2H-AlN, Mg$_\text{Al}$–Be$_\text{Al}$ center, charge 0, spin 1, about C1 symmetry, nucleus: Al with 4 N at 1.87 to 1.90 Å, 1.88 Å from the atom with the most spin
functional: PBEsol on HSE06 geometries
remark: the isotropic part lacks core polarization
isotropic ²⁷Al hyperfine coupling a: -11.0 MHz
axial ²⁷Al hyperfine coupling b (A∥ = a + 2b): 0.43 MHz

alpha-Al2O3 (R-3c), Ni on Al's site, charge -2, spin 1/2, about C1 symmetry, nucleus: Al with 6 O at 1.81 to 2.07 Å, 2.76 Å from the atom with the most spin
functional: DD-PBE0 on HSE06 geometries
remark: the isotropic part lacks core polarization
isotropic ²⁷Al hyperfine coupling a: -1.69 MHz
axial ²⁷Al hyperfine coupling b (A∥ = a + 2b): 0.94 MHz